Calculated properties

formula; case; functional; remark; enthalpy of mixing from the two-dimensional end members InGaO2 and NaGaO2 of the same structure type [meV atom⁻¹]
Ga3InNa2O6; 2D form; PBEsol; doubtful: it includes the strain energy of another functional's geometry; -94.77